{"formula": "CrMo₃N₄", "sg": "P6̄m2, #187", "xc": "r2SCAN+SOC", "calculated energy gap [eV]": 0.00}
{"formula": "Ga₂TeSe", "sg": "P3̄m1, #164", "case": "+2% biaxial strain in the (0001) plane", "xc": "PBE+D3(BJ)", "volume per atom [Å³ per atom]": 28.0}
{"formula": "CoAgC2", "sg": "Amm2", "xc": "LDA", "remark": "doubtful: it includes the strain energy of another functional's geometry", "heat of formation [eV atom⁻¹]": 0.84}
{"formula": "PbBa₂", "sg": "Pnma, #62", "case": "on the lattice of Ba2Sn", "xc": "PBE", "avg. NN distance rNN [Å]": 3.553, "mean distance between the lead site and the 9 closest atoms [Å]": 3.767}